First-principles data

When a neutral P-on-As antisite in Ta5As2P3 (P-6m2) (30-atom cell, from the pure elements) is calculated with DFT-r2SCAN, the ΔEf is -0.68 eV. When neutral interstitial oxygen (O(i)) in tetragonal Na2PdH4 (sodium palladium hydride) (#139) (28-atom cell, from the pure elements) is calculated with SCAN (remark: doubtful: it includes the strain energy of another functional's geometry), the ΔEf is -2.73 eV. When a neutral nickel-on-platinum antisite defect (Ni(Pt)) in tetragonal intermetallic CoPtNi3 (#107) (25-atom cell, from the pure elements) is calculated with DFT-PBEsol, the ΔEf is -0.17 eV. When a neutral H interstitial in Ti3AuAl2 (P4/mmm) (24-atom cell, from the pure elements) is calculated with DFT-PBEsol, the ΔEf is -0.29 eV. When a neutral platinum-on-lanthanum antisite defect (Pt(La)) (next to 2 Pt and 2 Ru) in triclinic intermetallic La8Ru3Pt2 (#2) (26-atom cell, from the pure elements) is calculated with DFT-PBEsol, the ΔEf is 0.57 eV. We ran optB88-vdW on a neutral missing calcium atom (V(Ca)) (site 1 of 3) in monoclinic intermetallic SrCa5Ag6 (#10) (24-atom cell, from the pure elements) (remark: doubtful: it includes the strain energy of another functional's geometry) and found that its ΔEf is 0.98 eV. When a neutral missing selenium atom (V(Se)) in monoclinic ordered CdS0.75Se0.25 (#6) (32-atom cell, from the pure elements) is calculated with DFT-r2SCAN, the ΔEf is 2.87 eV. When a neutral zinc-on-sulfur antisite defect (Zn(S)) in gunningite (H2ZnSO5) (36-atom cell, from the pure elements) is calculated with DFT-PBEsol, the ΔEf is 9.58 eV.